DFT results

We ran DFT (PBEsol) on Zn8SeTe7 (P3m1, trigonal) and found that its conduction-band effective mass is 0.12 mₑ.
When C5Sn3 (R3m) is calculated with DFT (PBEsol), the DOS near EF (about ±0.2 eV) is 0.189 states/eV per atom.
We ran DFT (PBEsol) on La2Cu2Sb2N (I4/mmm, tetragonal) and found that its elastic constant C33 is 109.5 GPa, its elastic constant C44 is 19.38 GPa and its Voigt-Reuss-Hill Poisson ratio ν_VRH is 0.344.
We ran hybrid DFT (HSE06) on YNbO4 (Cmc21) (remark: without LO-TO splitting) and found that its ω_max(Γ) is 901 cm⁻¹. In the lab, YNbO4 (M fergusonite (monoclinic), C2/c) shows a highest zone-centre phonon of 832 cm⁻¹ (Raman-active modes only, Raman spectroscopy).